DFT results

Compound & Space group & System & Theory & Si–H–In bond angle [degrees] \\
\hline
diamond cubic Si & Fd-3m & In on Si's site next to interstitial H, charge 0, C1 but nearly Cs symmetry, atom: the defect's H, with 1 Si and 1 In as neighbours & r2SCAN meta-GGA & 149 \\